Calculated properties

formula	space group	system	functional	E_f [eV]
tetragonal B1 Ba1 P1 Ru2	I4mm	neutral boron monovacancy, relative to the pure elements, supercell of 25 atoms	r2SCAN	3.1